DFT results

At the r2SCAN+rVV10 level, α-cristobalite SiO2(101) with 4.9 Si-CH3 per nm² and adsorbed ClF3 (coverage 0.61 × 10¹⁴ cm⁻², molecular state) (remark: not checked against measurements; at best metastable, as a reacted form is lower in r2SCAN+rVV10) shows an adsorption energy (negative if bound) of -0.47 eV.
According to HSE06-D3//r2SCAN+rVV10, AsEt3 adsorbed on hydroxylated α-Al2O3(0001), with 15.3 bridging OH per nm² (coverage 0.73 × 10¹⁴ cm⁻², molecular state) (remark: not checked against measurements) has an adsorption energy (negative if bound) of -0.86 eV.
At the HSE06-D3//r2SCAN+rVV10 level, WOCl4 adsorbed on Si(100)-(2×1) with one OH and one H per dimer, all OH on the same side of the row (coverage 0.85 × 10¹⁴ cm⁻², molecular state) (remark: not checked against measurements; the gap nearly closes, so it's sensitive to the cell and method) shows an adsorption energy (negative if bound) of -1.36 eV.
According to RPBE-D3//r2SCAN+rVV10, AsH3 on hydroxylated monoclinic HfO2(-111) with 2.3 terminal and 2.3 bridging OH per nm² (coverage 0.76 × 10¹⁴ cm⁻², molecular state) (remark: not checked against measurements) has an adsorption energy (negative if bound) of -0.59 eV.
According to RPBE//rev-vdW-DF2, Ru(C2H5)Cp(CO)2 adsorbed on Ru(0001) precovered with 3.1 C2H5 per nm² (lateral cell area: 1.59 nm²) (remark: the same calculation in rev-vdW-DF2 missed its lab check on clean surfaces) has an adsorption energy (negative if bound) of 0.19 eV and a change in adsorption energy from the clean surface (positive if weaker) of 0.53 eV.